First-principles data

DFT (PBEsol) run on rhombohedral Al2BaO6Pb (space group R-3) finished: mean atomic volume = 14.8 Å^3/atom
HSE06 hybrid DFT run on tetragonal Al2IrMn2PtRh2 (space group P-4m2), P-4m2 site ordering, fraction of unlike pairs = 33% (remark: doubtful: it includes the strain energy of another functional's geometry) finished: total energy with respect to the P-4m2 configuration with 100% unlike-atom pairs = 15.33 meV per atom